{"formula": "RhRuHf2", "sg": "No. 225", "xc": "DFT (r2SCAN)", "formation energy per atom [eV atom⁻¹]": -0.85}